Computed values

Crystal & Case & Theory & Remark & Isotropic ¹H hyperfine coupling [MHz] & Principal ¹H hyperfine value (smallest in size) [MHz] & Principal ¹H hyperfine value (middle in size) [MHz] & Principal ¹H hyperfine value (largest in size) [MHz] \\
\hline
amorphous 2:3:1 indium-gallium-zinc oxide & H atom (neighbours Zn at 1.73 Å (which has 4 O), In at 1.84 Å (5 O); nearest O at 2.42 and 2.50 Å) at an O vacancy with one H 2.3 Å away (charge 0; as H on metal; the missing O was bonded to 2 In and 1 Ga; the metals nearest to the vacant site are Ga at 1.6 Å, In at 1.9 Å, In at 3.3 Å, In at 3.4 Å and Ga at 3.6 Å) & HSE06 on r²SCAN geometries & not checked against measurements; a learned potential made the glass; this form is never the stable one in HSE06 & 32.6 & 29.5 & 30.4 & 37.9 \\